Simulation summary

Crystal & Symmetry & Case & Method & Remark & Result \\
\hline
TiSi$_{2}$ & No. 70 & Ag-on-Ti substitution & PBEsol on r²SCAN geometries & not checked against measurements & dissolution energy of Ag with elemental bulk Ag and Ti as reference states 3.42 eV \\
BN(C(CH$_{3}$)(NCH$_{3}$))(CH$_{3}$)* → Me-amd* + B* on Ni(111) & - & Me-amd: N,N'-dimethylacetamidinate & optB88-vdW//rev-vdW-DF2 & not checked against measurements & reaction energy with each species adsorbed separately 1.31 eV \\